Computed values

hedenbergite (CaFeO6Si2) by r²SCAN+U (remark: has imaginary modes) → min. phonon freq. (imag. as negative) -191 cm-1, highest lattice vibrational frequency 1146 cm-1, highest zone-center longitudinal optical phonon frequency 1122 cm-1
F6GeHf (Fm-3m) by r²SCAN → formation energy from the elements -3.3 eV atom⁻¹
ordered W0.5Mo0.5Se2 (P-6m2) by r²SCAN → dimensionless Fröhlich hole–LO-phonon coupling strength 0.026, Fröhlich coupling constant αe 0.021
Ag2Al2SeS3 (C2) by r²SCAN → refractive index n for polarisation along θ = 71° from z, φ = 0° from x 2.289, nb 2.354, refractive index n for polarisation along θ = 19° from z, φ = 180° from x 2.374